Simulation summary

SiHCl3 adsorbed on bare monoclinic ZrO2(-111), coverage 0.75 per nm², reacted: split into SiHCl2 (on O and Zr) and Cl (on Zr), 1 Si-Cl bond opened by RPBE-D3//r2SCAN+rVV10 (remark: not checked against measurements; other products may be lower) -> reactive adsorption energy E_ads vs. gas-phase adsorbate (more negative = stronger binding) -2.11 eV
SF6 on the bare AlN(10-10) surface, coverage 1.08 per nm², reacted: split into SF3 (on N) and 3 × F (on Al), 3 S-F bonds opened by ωB97M-V//r2SCAN+rVV10 (remark: not checked against measurements; other products may be lower) -> reactive adsorption energy E_ads vs. gas-phase adsorbate (more negative = stronger binding) -5.55 eV
SiH3 on α-cristobalite SiO2(101) with 2.4 trimethylsiloxy and 2.4 OH groups per nm², coverage 0.61 per nm², reacted: split into SiCH5 (with CH3 from the surface, unbound) and H (on Si), 1 Si-H bond opened by ωB97M-V//r2SCAN+rVV10 (remark: not checked against measurements; one of several forms of this termination; other products may be lower) -> reactive adsorption energy E_ads vs. gas-phase adsorbate (more negative = stronger binding) -0.25 eV
SiCl4 adsorbed on hydroxylated α-Al2O3(1-102), with 4.1 terminal OH and 4.1 bridging OH per nm², coverage 0.82 per nm², reacted: split into SiCl3 (on O) and Cl (on Al), 1 Si-Cl bond opened by rev-vdW-DF2//r2SCAN+rVV10 (remark: not checked against measurements; other products may be lower) -> reactive adsorption energy E_ads vs. gas-phase adsorbate (more negative = stronger binding) -1.54 eV
adsorbed Br2 on the NH-terminated TiN(111) surface, with NH groups occupying all of the next N positions, coverage 1.08 per nm², reacted: split into Br (on Ti) and Br (unbound), 1 Br-Br bond opened by vdW-DF2 (remark: not checked against measurements; an idealized termination) -> reactive adsorption energy E_ads vs. gas-phase adsorbate (more negative = stronger binding) -2.75 eV
SiH2(NHtBu)2 adsorbed on bare Mo(110), coverage 0.65 per nm², reacted: split into SiC8H21N2 (on Mo) and H (on Mo), 1 Si-H bond opened by vdW-DF2 (remark: the same calculation in r2SCAN+rVV10 missed its lab check; other products may be lower) -> reactive adsorption energy E_ads vs. gas-phase adsorbate (more negative = stronger binding) -2.16 eV
AlMeCl2 adsorbed on bare W(110), coverage 0.88 per nm², reacted: split into AlCH3 (on W) and 2 × Cl (on W), 2 Al-Cl bonds opened by vdW-DF2 (remark: the same calculation in r2SCAN+rVV10 missed its lab check; counts from the monomer, though the vapour can be largely dimers; other products may be lower) -> reactive adsorption energy E_ads vs. gas-phase adsorbate (more negative = stronger binding) -1.92 eV
HBr adsorbed on bare NiSi(010), in the setting Pnma, whose b is the shortest axis, coverage 0.89 per nm², reacted: split into Br (on Si) and H (on Si), 1 Br-H bond opened by r2SCAN+rVV10 (remark: not checked against measurements; the thin slab distorts; the surface is metastable, as it has a lower form; other products may be lower) -> reactive adsorption energy E_ads vs. gas-phase adsorbate (more negative = stronger binding) -2.37 eV
hexafluoroacetylacetone (enol) adsorbed on Si(100)-(2×1), with one H on each dimer atom, coverage 0.85 per nm², reacted: C5H3O2F6 (with H from the surface, on Si) by RPBE-D3//r2SCAN+rVV10 (remark: not checked against measurements; other products may be lower) -> reactive adsorption energy E_ads vs. gas-phase adsorbate (more negative = stronger binding) -1.24 eV
hexafluorobutadiene adsorbed on bare NiAl(110), coverage 1.08 per nm², reacted: split into 2 × F (on Al) and C4F4 (on Al and Ni), 2 C-F bonds opened by vdW-DF2 (remark: the same calculation in r2SCAN+rVV10 missed its lab check; other products may be lower) -> reactive adsorption energy E_ads vs. gas-phase adsorbate (more negative = stronger binding) -4.22 eV
HfCp2Me2 adsorbed on bare θ-TaN(0001), ending in Ta, coverage 1.12 per nm², reacted: split into HfC11H13 (on Ta) and CH3 (on Ta), 2 Hf-C bonds opened and 1 Hf-H bond formed by r2SCAN+rVV10 (remark: this method missed its lab check; the surface is metastable, as it has a lower form; other products may be lower) -> reactive adsorption energy E_ads vs. gas-phase adsorbate (more negative = stronger binding) -5.06 eV
hexafluoroacetylacetone (enol) adsorbed on amorphous InGaZnO4 with 6.9 OH per nm², coverage 0.86 per nm², reacted: split into C5HO2F6 (on Ga) and H (on O), 1 O-H bond opened by ωB97M-V//r2SCAN+rVV10 (remark: not checked against measurements; one small patch, and a learned potential made the glass; the surface is metastable, as it has a lower form; other products may be lower) -> reactive adsorption energy E_ads vs. gas-phase adsorbate (more negative = stronger binding) -2.00 eV